Simulation summary

With PBE+D3(BJ), we obtain for a neutral Sb vacancy in SbSBr (Pnma) (24-atom cell) a M_tot per cell of 0.999 Bohr magnetons and a maximum atom-resolved spin moment of 0.144 Bohr magnetons.
With B3LYP, we obtain for neutral Cu in an interstitial position in wurtzite MgTe (under -0.75% of biaxial strain in the (0001) plane, 36-atom cell) (remark: doubtful) a M_tot per cell of 1 Bohr magnetons.
With DFT (r2SCAN), we obtain for C on the N site in wurtzite InN (P63mc, #186) (12.5% C) a M_tot per cell of 0.907 Bohr magnetons and a maximum atom-resolved spin moment of 0.246 Bohr magnetons.
Calculations on Sb on the Si site (site 3 of 5) in SnSi5 (P3m1, #156) (1 in 20) with PW91 (remark: doubtful) yield a M_tot per cell of 0.309 Bohr magnetons and a maximum atom-resolved spin moment of 0.009 Bohr magnetons.
Calculations on Mg on the Al site (site 3 of 3) in GaAl5N6 (R3, #146) (1 in 20) with DFT (PBE) yield a M_tot per cell of 0.919 Bohr magnetons and a maximum atom-resolved spin moment of 0.082 Bohr magnetons.
Calculations on Zr on the Nb site (site 2 of 2) in LaYNb2O8 (C2, #5) (25% Zr) with r2SCAN+rVV10 yield a M_tot per cell of 1 Bohr magnetons and a maximum atom-resolved spin moment of 0.237 Bohr magnetons.
With PBE+D3(BJ), we obtain for a neutral S-on-P antisite in ZnPS3 (C2/m) (30-atom cell) (remark: doubtful: the moment doesn't fit the electron count, so bands are partly filled on this k-mesh) a M_tot per cell of 0.778 Bohr magnetons and a maximum atom-resolved spin moment of 0.114 Bohr magnetons.
With DFT (r2SCAN), we obtain for Ga substituting for Zn in MgCdZnTe3 (P3m1) (1 in 4) (remark: doubtful: the moment doesn't fit the electron count, so bands are partly filled on this k-mesh) a M_tot per cell of 0.556 Bohr magnetons and a maximum atom-resolved spin moment of 0.130 Bohr magnetons.